Computed values

According to r2SCAN, orthorhombic Y$_2$Zr$_2$S$_7$ in Imm2 has a nearest neighbours (Zr–S) of 2.60 Å and a nearest neighbours (Y–S) of 2.65 Å.

According to r2SCAN, hexagonal LiZnGe in P$\bar{6}$m2 has a nearest neighbours (Zn–Ge) of 2.44 Å, a nearest neighbours (Li–Zn) of 2.71 Å and a nearest neighbours (Li–Ge) of 2.75 Å.

According to r2SCAN+U, CaNiSc4O8 in R3m has a nearest neighbours (Sc–O) of 2.02 Å, a nearest neighbours (Ni–O) of 2.08 Å and a nearest neighbours (Ca–O) of 2.17 Å.

At the r2SCAN level, rhombohedral Sc$_2$NiRh$_3$ in R$\bar{3}$m shows a nearest neighbours (Ni–Rh) of 2.48 Å and a nearest neighbours (Sc–Rh) of 2.87 Å.

According to r2SCAN+U, rhombohedral Gd$_2$ZnFeO$_6$ in R$\bar{3}$ has a nearest neighbours (Fe–O) of 1.94 Å, a nearest neighbours (Zn–O) of 2.03 Å and a nearest neighbours (Gd–O) of 2.27 Å.

At the r2SCAN level, Ba4Mg in Cmme shows a nearest neighbours (Ba–Mg) of 3.64 Å.

According to r2SCAN, Sc3Zr3MnBi2 in P-62m has a nearest neighbours (Zr–Mn) of 2.69 Å, a nearest neighbours (Sc–Mn) of 3.05 Å and a nearest neighbours (Zr–Bi) of 3.08 Å.

According to r2SCAN+rVV10, C13H16N4OS in P-1 has a nearest neighbours (C–S) of 1.68 Å.

According to r2SCAN, orthorhombic Y$_2$NiAu in Amm2 has a nearest neighbours (Ni–Au) of 2.76 Å, a nearest neighbours (Y–Ni) of 2.91 Å and a nearest neighbours (Y–Au) of 2.94 Å.

According to r2SCAN, tetragonal Ni$_3$Rh$_4$Si in I4/mmm has a nearest neighbours (Ni–Rh) of 2.49 Å and a nearest neighbours (Rh–Si) of 2.49 Å.

At the r2SCAN+U level, triclinic CoV$_3$(PO$_4$)$_6$ in P1 shows a nearest neighbours (P–O) of 1.49 Å, a nearest neighbours (V–O) of 1.80 Å and a nearest neighbours (Co–O) of 1.91 Å.

At the r2SCAN level, monoclinic Sr$_2$LuRhO$_6$ in P2$_1$/c shows a nearest neighbours (Rh–O) of 1.95 Å, a nearest neighbours (Lu–O) of 2.16 Å and a nearest neighbours (Sr–O) of 2.55 Å.